DFT results

r²SCAN+U predicts that monoclinic Ca2MnVO7 (Cm, No. 8) has a largest spin moment within a sphere of 1.50 μB.

r2SCAN meta-GGA gives trigonal Zr3Mn8Zn (P3m1, No. 156) a states at the Fermi level per eV per atom of its element (Zr 4d) of 0.81, a states at the Fermi level per eV per atom of its element (Mn 3d) of 0.56 and a states at the Fermi level per eV per atom of its element (Zn 3d) of 0.018.

r2SCAN meta-GGA gives orthorhombic Ni3IrZn4 (Pmmm, No. 47) a colour CIELAB (L*) of 81, a colour CIELAB (a*) of -3, a colour CIELAB (b*) of 10 and a colour CIELAB (C*) of 10.

HSE06 hybrid DFT predicts that orthorhombic BaZnS2 (Pnma, No. 62) has a calculated least direct gap of 2.79 eV and a calculated band gap with spin-orbit coupling of 2.79 eV.